Simulation summary

Q: What does PET-MAD-S 1.6 (machine-learned potential) give for Fr2MgSeS (Ima2)?
A: The bulk modulus K is 22 GPa.